{"formula": "tetragonal CuZn2AlS4", "sg": "I-4, no. 82", "xc": "HSE06", "remark": "without LO-TO splitting", "highest Γ-point phonon frequency [1/cm]": 442}